crystal; space group; case; functional; remark; result
geikielite (MgTiO3); R-3; H substituting for O, 1 in 24; r2SCAN; -; substitutional energy 5.3 eV
(110) AgZr2Hf surface; P4/mmm; 6.7 Å thick film; LDA; -; density of states N(E) averaged over approximately E_F ± 0.2 eV 1.604 states/eV per atom
VMgI4; R-3m; -; DD-r2SCANH; -; "calculated largest energy gap near the Fermi level 4.433 eV; calculated E_gap (HOMO-LUMO) 4.433 eV; largest local spin magnetic moment μ_spin 2.711 Bohr magnetons"
(11-20) Al2MoZr3N2 surface; P3m1; 6.4 Å thick film; PBEsol; -; density of states N(E) averaged over approximately E_F ± 0.2 eV 0.649 states/eV per atom
MgPbS2; R-3m; (11-20) surface, 5.8 Å film; HSE06; -; calculated minimum direct band gap 0.964 eV
TaWAs3; C2/m; -; r2SCAN; -; cell volume per atom 18 Å³/atom
(110) GaMnB surface; Cmmm; 8.3 Å thick film; PBEsol; -; surface energy γ 2.3 J m-2
Ir2ThGe2; P4/nmm; -; vdW-DF2; -; density of states N(E) averaged over approximately E_F ± 0.4 eV 0.522 states/eV per atom
SrPdAuAs2; P4/nmm; (100) surface, 4.5 Å film; HSE06; doubtful; density of states N(E) averaged over approximately E_F ± 0.2 eV 0.275 states/eV per atom
CdCu2GeTe4; I-42m; Sc_Cd center, 1 out of 4; PBEsol; doubtful; "total spin moment m_s of the cell 0.347 Bohr magnetons; largest local spin magnetic moment μ_spin 0.093 Bohr magnetons"
Cd4At7Cl; P1; -; PBEsol; -; "D_calc 6.414 g/cm3; ⟨d_NN⟩ 2.781 Å; a-axis lattice constant 7.597 Å; b 7.657 Å; length of lattice vector c 9.095 Å; average bond length from At to its 2 closest atoms 2.874 Å"
FeTaGe; P6_3mc; Mo_Ta center, 1 out of 12; PBEsol+DMFT; -; "maximum PM-phase persistent d-shell moment 0.746 Bohr magnetons; highest instantaneous on-site magnetic moment of the d electrons 1.858 Bohr magnetons"
(110) AlAuTa2 surface; P4mm; 8.0 Å thick film; r2SCAN+SOC; -; density of states N(E) averaged over approximately E_F ± 0.2 eV 0.710 states/eV per atom
TiNb3C3; R3m; (11-20) surface, 6.2 Å film; r2SCAN; -; density of states N(E) averaged over approximately E_F ± 0.2 eV 0.614 states/eV per atom
(110) Sr2GeN2 surface; Cmce; 9.7 Å thick film; GAM; -; ionization energy 2.6 eV
Ti2Si5C7; R3m; P_Si center (site 2 of 5), 5% P-doped; HSE06; -; calculated E_gap (HOMO-LUMO) 0.000 eV